Simulation summary

α-quartz silicon dioxide (space group #154), (Ge_Si–Na_i) defect complex, total magnetic moment 1 μB for q = 0 and 0 μB for q = -1, metastable configuration at q = -1; HISS (remark: one charge is never the lowest (negative U); such values missed their lab check); full width at half maximum of the emission band at 0 K for hole capture at charge -1: 0.71 eV
HfZrO4 (space group Pc), vacancy of O next to a vacancy of O, on the O site with 2 Hf + 2 Zr neighbours at a mean 2.19 Å and the O site with 2 Hf + 2 Zr neighbours at a mean 2.19 Å, net spin 1 μB at charge +1 and 0 μB at charge 0, in a metastable form at charge +1; DFT-HSE06 (remark: such values missed their lab check); PL band width W(0 K) for electron capture by the +1 state: 0.44 eV